Simulation summary

compound, symmetry, method, result
C16H24CoKO10, R3, r²SCAN+rVV10 shifted to the HSE06 gap, n_o(589 nm) 1.66; real part of the refractive index for E ∥ c at 589 nm 1.64
BaIr2Ge2, Fddd, r2SCAN, occupation n_4p per Ge atom 3.0; centre of gravity of the occupied Ge 4p states with respect to the Fermi energy -4.08 eV
Nb7Te6, P-1, r2SCAN, electronic density of states at the Fermi level N(E_F) 0.44 per eV per atom
zirconium(IV) molybdate, P-3m1, r²SCAN+rVV10, in-plane (ab) electron effective mass 0.68 m_e; effective mass of electrons along the crystallographic c axis 11 m_e
Ba4Pd3Zn, Pmm2, r2SCAN, average partial charge on barium by Bader partitioning 1.11 e; average partial charge on palladium by Bader partitioning -1.26 e; average partial charge on zinc by Bader partitioning -0.68 e
Cs2Hg3Br8, C2/m, r²SCAN+rVV10, volume per atom 38.9 Å3/atom
NiRh2Ir, Pmmm, r2SCAN, average partial charge on nickel by Bader partitioning 0.23 e; average partial charge on rhodium by Bader partitioning -0.03 e; average partial charge on iridium by Bader partitioning -0.16 e
Mg2PdAl6, P-3m1, r2SCAN, "ħω_p (intraband, unscreened) 5.75 eV; lowest of the three principal unscreened plasma energies 5.16 eV; energy of the lowest plasmon mode 14.91 eV; −ε_1/ε_2 at 633 nm 0.58; solar-weighted absorptance of an optically thick sample 27 %; VLT (10 nm film) 14 %"